Computed values

| Compound | Symmetry | Case | Theory | Formation enthalpy [eV] |
|---|---|---|---|---|
| Cu1 Ge1 P1 Se1 | R3m, rhombohedral | neutral germanium-site vacancy, 28-atom cell, from the pure elements | r2SCAN meta-GGA | 1.91 |